chalcopyrite cadmium silicon arsenide, -2.25% biaxial strain in the (100) plane by PET-OMat-S (machine-learned potential) => energy relative to the unstrained cell 6.817 meV/atom, mean in-plane stress, positive in tension -2.023 GPa
CrNi$_{3}$ in Pmmn by PET-OMat-S (machine-learned potential) => energy of formation -0.01 eV/atom
MnAu$_{6}$Ag$_{2}$ in C2/m, +2.4% biaxial strain in the (100) plane, other dimensions held by r²SCAN => net moment 0.50 μB/atom
Ca2LaPt2PdGa3 in Amm2 by r²SCAN => density of states within about 0.2 eV of the Fermi level 0.516 states/eV per atom